Calculated properties

Within transition-state theory on r²SCAN+rVV10, the reaction Ru(tmm)(CO)3 → C7H5O3Ru* + H* (by C-H scission; Ru(tmm)(CO)3 = tricarbonyl(trimethylenemethane)ruthenium) at a full inhibitor layer of butyl(dimethylamino)dimethylsilane (bound by SiMe2(nBu)(NMe2) → SiC8H20N* + ½ H2; 1.9 per nm²) on bare ruthenium(0001) (1.57 nm² cell, gas at 10 Pa) (remark: not checked against measurements; a higher saddle may lie on the way; from a constrained structure, not a true saddle; the inhibitors move aside, over an unknown barrier; the rate leaves out the wait in a deeper state, so may be far too fast; the top may be a constrained point on the way into the layer; with estimated vibrations) is found to have a log10 of the prefactor of the reaction from the adsorbed state in s⁻¹ (250 °C) of 12.1 and a log10 of the rate constant of the reaction from the adsorbed state in s⁻¹ (250 °C) of 9.4.
The reaction CCTBA → Co2(CO)6* + C6H10* (CCTBA = dicobalt hexacarbonyl tert-butylacetylene) at a full inhibitor layer of aniline (bound by aniline → C6H6N* + ½ H2; 4.5 per nm²), less one molecule per cell, on bare TiN(100) (1.78 nm² cell, gas at 10 Pa) was studied in transition-state theory on r²SCAN+rVV10 (remark: not checked against measurements; from a constrained structure, not a true saddle; its electronic state is in doubt; the inhibitors move aside, over an unknown barrier; with estimated vibrations), where its log10 of the prefactor of the reaction from the adsorbed state in s⁻¹ (250 °C) equals 12.9 and its log10 of the rate constant of the reaction from the adsorbed state in s⁻¹ (250 °C) equals -36.6.